Computed values

R-3m BaNiF6(10-10)/P21 HfZrO4(001) [ferroelectric hafnia (100)] interface
functional: r²SCAN+rVV10 with HSE06 band edges
valence offset (film less substrate): -2.43 eV
conduction offset (film less substrate): -4.17 eV

bilayer with PtSeTe on top of MoSe2
functional: r²SCAN+rVV10 with HSE06 band edges
electron barrier from the lower sheet into the upper: 0.071 eV